We ran vdW-DF3-opt2 on monoclinic ZnHfS2O (Cc, no. 9) and found that its hole mass (harmonic mean over directions) is 0.554 m_e.
We ran rev-vdW-DF2 on HfZrTiSeS5 (Cm) and found that its hole mass (harmonic mean over directions) is 0.287 m_e.
When tetragonal Ba2Ag2SeTeBr2 (P4mm, no. 99) is calculated with DFT-r2SCAN, the hole mass (harmonic mean over directions) is 0.802 m_e.
We ran DFT-HSE06 on Al2NP (P3m1) (remark: doubtful) and found that its hole mass (harmonic mean over directions) is 0.395 m_e.
We ran optPBE-vdW on Au2MnZrSe4 (Fmm2) and found that its hole mass (harmonic mean over directions) is 0.759 m_e and its largest spin moment on one atom is 4.132 μB.
When monoclinic K4PdPtS4 (Cm, no. 8) is calculated with DFT-PBEsol (remark: doubtful), the hole mass (harmonic mean over directions) is 1.327 m_e.
When tetragonal MgLuNO (P4/mmm, no. 123) is calculated with DFT (LDA), the hole mass (harmonic mean over directions) is 0.209 m_e, the shear modulus (Hill average) is 138.8 GPa, the Young's modulus (Hill average) is 331.7 GPa, the elastic constant C11 is 348.9 GPa and the elastic constant C12 is 78.37 GPa.
We ran DFT-r2SCAN on cubic TiAuAl (F-43m, no. 216) and found that its hole mass (harmonic mean over directions) is 1.625 m_e.